Hf29TiO32N18 (space group Cm) | r2SCAN | modulus of elasticity in shear 80 GPa | Young's modulus (Y) 212 GPa
TaWCN (space group Pmm2), (103) surface | r2SCAN | specific surface energy 3.51 J m-2
Li3Mg2Ir (space group R-3m), (0001) surface | RPBE | energy of carbon adsorption with the revised Perdew–Burke–Ernzerhof (RPBE) functional 2.26 eV
silver orthovanadate (Ag3VO4) (space group C2/c) | r2SCAN (remark: no self-trapped carrier was found) | stabilization energy due to electron self-trapping 0.00 eV
NiThO (space group P4/mmm) | r2SCAN | E_f -2.05 eV atom⁻¹
Sn2Nb2O7 (space group I-42d) | HSE06 | calculated bandgap energy 1.17 eV; vs observed: Sn2Nb2O7 (pyrochlore, Fd-3m): band gap 2.4 eV
Lu7Zr8N16 (space group Cmcm) | r2SCAN | magnetization M 0.00 Bohr magnetons per atom
La2CdNiO6 (space group P2_1/c) | HSE06 | calculated bandgap energy 2.27 eV
Mn3Os2Si (space group Immm), (110) surface | r2SCAN | vacuum work function 3.93 eV
BaSr2SiO5 (space group I4/mcm) | an estimate of Ce³⁺'s light (r2SCAN+U ΔSCF and a learned potential's force constants) | estimated Ce³⁺ Stokes shift 0.42 eV | estimated FWHM of each of the two Ce³⁺ emission bands at 300 K 265 meV
ScB3C3 (space group P-62m) | r2SCANh | E_f -0.37 eV atom⁻¹
Sc3Ta2S10 (space group C2/m) | r2SCAN+D4 | calculated bandgap energy 0.00 eV